Simulation summary

Formula	Symmetry	Theory	Surface energy per unit area [J/m^2]
(10-17)-oriented InAgSe<sub>2</sub> surface	R-3m, #166	r2SCAN+rVV10	0.52